According to RPBE//rev-vdW-DF2, the dissociation step cyclo[C(CH$_{2}$CH$_{3}$)(SiI)CHCHCHCH]_ads → CpEt_ads + SiI_ads on the NiSi(111) slab with Ni and Si in its terminating layer (remark: not checked against measurements) has a ΔE$_{rxn}$ (species adsorbed separately) of -1.14 eV.